Crystal; Space group; Functional; Result
ScHf2InC; P4/mmm, #123; DFT (r2SCAN); "magnitude of the Hf quadrupole coupling constant 5001 MHz; Hf NQR frequency ν_NQR (highest line) 1068 MHz; EFG Vzz (In) 0.19 ×10²¹ V/m²; In-site field-gradient asymmetry parameter 0.00; magnitude of the In quadrupole coupling constant 3.56 MHz; In NQR frequency ν_NQR (highest line) 0.594 MHz"
BaCa2Bi2O7; I4/mmm, #139; DFT (r2SCAN); "magnitude of the Ca quadrupole coupling constant 3.68 MHz; Ca NQR frequency ν_NQR (highest line) 0.789 MHz; EFG Vzz (Bi) -11.6 ×10²¹ V/m²; Bi-site field-gradient asymmetry parameter 0.00; magnitude of the Bi quadrupole coupling constant 118 MHz; Bi NQR frequency ν_NQR (highest line) 19.7 MHz"